* Sr$_{2}$AgCuS$_{4}$ in C2/m, no. 12: DFT (PBEsol) B$_{0}$ 51 GPa
* K$_{2}$LuInO$_{4}$ in P2/m, no. 10: SevenNet-0 (machine-learned potential) B$_{0}$ 86 GPa
* CaAl$_{2}$TiO$_{6}$ in R3, no. 146: DFT (PBEsol) B$_{0}$ 186 GPa
* Ti$_{2}$Hg in I4/mmm, no. 139: HSE06 hybrid DFT B$_{0}$ 115 GPa